DFT results

| compound | symmetry | system | functional | remark | result |
|---|---|---|---|---|---|
| amorphous SiO2 after drying, with 1.4 free OH/nm² and exposed, strained Si centers | - | O atom (in C3H9HfO3; bonded to C and Hf, and to Si of the surface) of reacted Hf(OMe)4 (split into C3H9HfO3 (on O and Si) and CH3O (on Si)), 0.69 nm⁻² coverage | r2SCAN+rVV10 | one small patch, and a learned potential made the glass; the surface is metastable, as it has a lower form; other products may be lower | internuclear distance of the oxygen-carbon bond 1.45 angstrom; internuclear distance of the oxygen-hafnium bond 2.32 angstrom; O–Si bond length to the surface 1.67 angstrom; height along the surface normal, measured from the adsorbate-free slab's topmost heavy atom 0.0 angstrom |
| gaseous W(CO)3(NH3) | - | name: amminetricarbonyltungsten | ωB97X-D3(BJ) | - | zero-point vibrational energy (ZPVE) 1.740 eV |
| amorphous Ga-Zn oxide (Ga:Zn = 1:2) | - | O atom (bonded to 1 Ga and 3 Zn; 3.30 Å from the defect) at an O vacancy (charge +2; the missing O was bonded to 4 Zn; nearest metals Zn at 2.2 Å, Zn at 2.6 Å, Zn at 3.0 Å, Ga at 3.1 Å and Zn at 3.2 Å) | HSE06 on r2SCAN geometries | such values missed their lab check; a learned potential made the glass | NQCC C_Q for ¹⁷O -2.19 MHz |
| loss of N2⁺ from gaseous W(CO)2(N2)⁺ to leave neutral W(CO)2 | - | - | ωB97M-V//ωB97X-D3(BJ) | not checked against measurements; unsure, as CCSD(T) disagrees | ΔE_diss(0 K) 9.94 eV |
| amorphous SiOCN with 11% H (modelled as Si40O40N18C10H14) | - | reaction Si-N + HCl → Si-Cl + H-N of one molecule with one Si-N bond, at one 1.72 Å bond picked for a low transition state, with the attacked Si bonded to 1 O and 3 N, and the leaving N to 1 H and 2 Si at angles of 116° and 116° to the bond | PBE0-D3(BJ) on r2SCAN+rVV10 geometries | the glass is a bond-switching model; the attacked bond doesn't fully break | calculated Γ–Γ gap of the periodic cell in the product configuration 6.09 eV |
| CH2NH(a) → CHNH(a) + H(a) on the Si-terminated (112) face of the tetragonal polymorph of MoSi2 | - | - | rev-vdW-DF2 | - | carbon-hydrogen distance in the activated complex (bond being broken) 1.63 angstrom; transition-state imaginary-mode wavenumber with immobile slab atoms, sign dropped 849 1/cm; q_ads(TS), net Bader charge -1.36 e; zero-point vibrational energy correction to the forward reaction barrier -0.16 eV |
| clean W(110) | - | reaction HfCl4 → HfCl3* + Cl* at a full inhibitor layer of methanethiol (bound by MeSH → CH3S* + ½ H2; 8.1 per nm²), less one molecule per cell,, cell footprint 1.48 nm², gas pressure set to 10 Pa | transition-state theory on optB88-vdW//r2SCAN+rVV10 | not checked against measurements; a higher saddle may lie on the way; a lower path may exist; a product has no bond to the surface, and might desorb; an unconfirmed saddle; other bonds change too; the inhibitors move aside, over an unknown barrier; the product can fall back, so it assumes a further step that takes 1 s; the reference layer relaxed to a lower form; with estimated vibrations | log10(r_net / s⁻¹) per site at 150 °C, competing reactions neglected -7.7; log10(r_net / s⁻¹) per site at 250 °C, competing reactions neglected -8.9; log10(r_net / s⁻¹) per site at 350 °C, competing reactions neglected -9.7 |
| anatase TiO2 co-doped with 2 In and 1 Mo on Ti sites per 8 formula units | - | minimum-energy configuration among those examined, symmetry P1, at zero applied stress | r2SCAN+rVV10 | not checked against measurements | effective number of neighbours coordinating indium 5.9; maximum displacement d_max of In from its ideal site 0.22 angstrom; mean Mo–X distance (X = bonded atom) 1.890 angstrom; shortest Mo bond length 1.776 angstrom; effective number of neighbours coordinating molybdenum 5.5; maximum displacement d_max of Mo from its ideal site 0.22 angstrom |
| CH3CCH* → CH3CC* + H* on the Si-terminated NbSi2(10-12) surface | - | - | RPBE//rev-vdW-DF2 | - | activation barrier relative to the adsorbed reactant 1.37 eV; TS energy vs. gas-phase reactant -0.39 eV |
| clean Cu(111) | - | reaction Hf(NEtMe)4 → Hf(NEtMe)3* + NEtMe* (Hf(NEtMe)4 = tetrakis(ethylmethylamido)hafnium) at a full inhibitor layer of butanethiol (bound by BuSH → C4H9S* + ½ H2; 6.1 per nm²), simulation cell cross-section 1.48 nm² | rev-vdW-DF2//r2SCAN+rVV10 | not checked against measurements; a higher saddle may lie on the way; a surface atom is drawn up, over an unknown barrier; from a constrained structure, not a true saddle; includes a rearrangement of the surface; the top may be a constrained point on the way into the layer | energy of the transition state with respect to the separated reactants 2.14 eV; change in transition-state energy due to the inhibitor (inhibited − uninhibited, most favorable site on each) 3.01 eV |
| hexafluoroacetylacetone (enol) adsorbed on β-Si3N4(0001) with 6.0 NH2 and 6.0 NH per nm² | - | coverage 0.67 per nm², reacted: split into C5HO2F6 (unbound) and H (on N), 1 O-H bond opened | r2SCAN+rVV10 | not checked against measurements; other products may be lower | reactive adsorption energy relative to the gas-phase molecule (negative = exothermic) -1.30 eV |
| glassy Si2N2O | - | reaction Si-O + HBr → Si-Br + H-O of one molecule with one Si-O bond, scission of one 1.62 Å bond chosen for its low-lying transition state, with 2 O and 2 N around the attacked silicon and 2 Si subtending 120° at the leaving oxygen | r2SCAN on r2SCAN+rVV10 geometries | not checked against measurements; a learned potential made the glass | initial-state energy (molecule next to the bond) referenced to the free gas and the bare glass 0.86 eV |
| gaseous GaBr3 | - | name: gallium tribromide | ωB97M-V//ωB97X-D3(BJ) | - | energy of the relaxed cation relative to the cation at the neutral geometry -0.63 eV; energy of the optimised anion relative to the vertically formed anion -1.30 eV |
| Si(110), with one H on each top Si atom | - | reaction Si-H* + SiHCl3 → Si-SiHCl2* + HCl, 1.25 nm² cell | HSE06-D3(BJ)//r2SCAN+rVV10 | r2SCAN+rVV10 missed its lab check on barriers | activation energy E_a referenced to the adsorbed state 2.44 eV; energy of the transition state with respect to the separated reactants 2.04 eV |
| Mo | Im-3m | interstitial N at the 1/2⟨111⟩ screw dislocation, Burgers vector 1/2⟨111⟩, line along ⟨111⟩, one defect per 8.1 Å of line | r2SCAN on PBEsol geometries | this method missed its lab check in other metals | E_b to the dislocation, positive if attractive 1.41 eV |
| t-ZrO2 (001) slab in vacuum (P42/nmc, 6 cation layers) | - | clean slab, indexed to a 3.6 × 3.6 × 5.2 Å bulk cell | HSE06 on r2SCAN+rVV10 geometries | not checked against measurements; the k-mesh can miss a band edge | ionisation energy I (mean of top and bottom faces) 8.33 eV; electron affinity averaged over both surfaces 3.32 eV; calculated E_g (counting any surface states) 5.01 eV |
| hcp Ru (10-12)[1-210] symmetric tilt grain boundary containing Nb | - | most favorable segregation site, 1 solute per 0.69 nm² | r2SCAN meta-GGA | - | r_min(Nb–Ru) measured from the solute 2.60 angstrom; net atomic charge of the Nb solute (Bader) 1.32 e; Voronoi volume V_V of solute Nb 15.2 Å^3 |
| one Ru atom on free-standing pristine monolayer 1H-WSe2, at 2% biaxial tension | - | transition-state structure for through-plane migration across the sheet | r2SCAN+rVV10 | - | deformation energy of the sheet 3.86 eV |
| RhCl(PF3)2(ads) → Rh(PF3)2(ads) + Cl(ads) on Rh(111) at a Cl precoverage of 6.4 nm⁻² | - | cell cross-section 1.57 nm^2 | rev-vdW-DF2 | this method missed its lab check on clean surfaces' barriers | activation barrier relative to the adsorbed reactant 0.44 eV; transition-state energy relative to that on the clean surface, both referenced to the gas phase 1.78 eV |
| amorphous In-Ga-Zn oxide (In:Ga:Zn = 5:1:6) | - | In atom (bonded to 7 O; 3.89 Å from the defect) at an O vacancy holding two H (charge 0; as two H on metals; the missing O was bonded to 1 In and 3 Zn; nearest metals Zn at 1.9 Å, Zn at 1.9 Å, In at 2.1 Å, Zn at 2.2 Å and In at 3.6 Å) | LAK on r2SCAN geometries | such values missed their lab check, which had only other elements; a learned potential made the glass | QCC C_Q for In-115 224 MHz |
| B1 MgO | - | I4/mmm film in (001) orientation, strained -2% along both in-plane directions, a ≤ b in the pseudocubic basis | DFT-LDA | the same calculation in r2SCAN+rVV10 missed its lab check; r2SCAN+rVV10 missed a lab check of how strain shifts anatase's soft mode | soft-mode frequency (E ∥ a) 481 1/cm; frequency of the soft mode polarized along b 481 1/cm; polar soft-mode frequency ω_SM along c 362 1/cm; fraction of the a-axis ionic permittivity due to the soft mode 1; relative contribution of the soft mode to the lattice dielectric constant along b 1; relative contribution of the soft mode to the lattice dielectric constant along c 1 |
| CHCHCHCHCHO* on Ir(111) | - | - | optB88-vdW//rev-vdW-DF2 | the same calculation in rev-vdW-DF2 missed its lab check; some starts fell apart, so it may be short-lived | ΔE_form with CH4, H2O and H2 gases as the energy reference 4.51 eV |
| aqueous [Ga(C2H4NO2)2(H2O)2]⁺ ion | - | octahedral, singlet, ligand bound by 2 amine N and 2 carboxyl O; ligand, in any protonation state: glycinate | B3LYP-D4/C-PCM with no outer waters | - | Ga–O(carboxy) bond length, shortest 1.953 angstrom; d_max(Ga–O_carboxyl) 1.964 angstrom; shortest bond length from Ga to the ligand's amine N 2.054 Å; longest bond length from Ga to the ligand's amine N 2.065 Å; shortest gallium–water bond length 2.074 angstrom; maximum Ga–O(water) bond length 2.079 angstrom |
| amorphous ternary oxide containing gallium and zinc in a mole ratio of 1 to 1 | - | O vacancy (charge +1; the missing O was bonded to 2 Ga and 1 Zn; nearest metals Ga at 1.6 Å, Zn at 2.6 Å, Ga at 2.7 Å, Ga at 3.1 Å and Zn at 3.2 Å) | HSE06 hybrid DFT | not checked against measurements; a learned potential made the glass | energy above the average of the two neighbouring charge states (positive values indicate a form that is never stable) 1.24 eV |
| OH- and H-covered (10-10) face of GaN (one OH on each topmost gallium, one H on each topmost nitrogen) | - | etch step *NH + HCl(g) → Cl (on 1 Ga) + *NH-H (HCl splitting its H-Cl bond), supercell cross-section 0.99 nm² | r2SCAN+rVV10 | charges from the smooth valence density | total Bader charge of the atoms that came from the gas (after the step, with any gaseous product gone) -0.19 e |
| Ge(100)-(2×1)-H phase with all dimers doubly occupied as H–Ge–Ge–H | - | band of the symmetric Hf-Cl stretch of Cl bonded to Hf (one mode per cell) at the reacting site after the step Ge-H* + HfCl4 → Ge-HfCl3* + HCl, supercell cross-section 1.3 nm² | rev-vdW-DF2 | the product may have lower forms | mean bond distance of the stretching bonds 2.313 angstrom |
| amorphous ternary oxide containing indium and gallium in a mole ratio of 3 to 1 | - | O atom (bonded to 2 In and 1 Ga at 1.78 to 2.08 Å), no defects, quench #4 | r2SCAN with semicore states | such values missed their lab check; a learned potential made the glass | NQCC C_Q for ¹⁷O 5.77 MHz |
| (100) surface of Pt | - | - | r2SCAN+rVV10 | - | E_vac − E_F 5.83 eV |
| gas-phase reaction Si(CH3)3(OCH(CH2N(CH3)2)(CH3)) → Si(CH3)3(OCHCH3) + CH3N(CH2)CH3 | - | - | RPBE//PBE0-D3(BJ) | not checked against measurements | ΔH_rxn at 298 K 236.3 kJ mol⁻¹ |
| a-InGaZnO4 obtained at a quenching rate of 3 K ps⁻¹ | - | In atom (bonded to 5 O; 3.66 Å from the defect) at interstitial H (charge +1; as a hydroxyl; nearest metals Zn at 2.3 Å, Ga at 2.4 Å, Zn at 2.4 Å, In at 2.6 Å and Zn at 2.7 Å) | LAK on r2SCAN geometries | such values missed their lab check, which had only other elements; a learned potential made the glass | QCC C_Q for In-115 301 MHz |
| the aqueous cleavage of the Si-O bond of Si(OH)3-OSiH3 (a cluster model of SiO2) by HF | - | 6 further explicit waters, etchant at 1 mol/L, associative path | r2SCAN-D4/SMD//B3LYP-D4 | this method missed its lab check | ΔG‡ at 25 °C (maximum rise in G from the reactants or any prior minimum) 47.7 kJ mol⁻¹; log10 of the Eyring rate constant per bond (s⁻¹) at 25 °C and 1 M etchant 4.4 |
| the first transition state in the aqueous cleavage of the Si-Si bond of Si(OH)3-SiH3 (a cluster model of silicon) by HF with HCl | - | 3 further explicit waters, etchant at 1 mol/L, its parts already together, associative path; at this point: Si-F forms and H transfer | B3LYP-D4/C-PCM | - | length of the Si–Si bond to the leaving group 2.329 angstrom; absolute value of the imaginary frequency 198 1/cm; d(Si–F) of the forming bond 2.211 angstrom; ∠(forming bond, bond to LG) 75 deg |